Simulation summary

GaMg2SbN4 [Pmn2_1]
functional: a calculation of effective masses (r2SCAN on HSE06's structure, without spin-orbit coupling)
density-of-states mass of the electrons: 0.20 mₑ
density-of-states mass of the holes: 3.68 mₑ
mean hole mass: 1.74 mₑ
electrons' least distance to the next band, among the states near their edge: 1.87 eV
electron mass in the lightest direction: 0.18 mₑ
electron mass in the heaviest direction: 0.23 mₑ

potassium aluminum molybdate [P-3m1]
functional: r2SCAN+rVV10
density-of-states mass of the electrons: 14.32 mₑ
density-of-states mass of the holes: 5.06 mₑ
electrons' least distance to the next band, among the states near their edge: 0.00 eV
electron mass in the lightest direction: 5.23 mₑ
electron mass in the heaviest direction: 11.2 mₑ
distance from the electrons' edge to the other spin's: 0.00 eV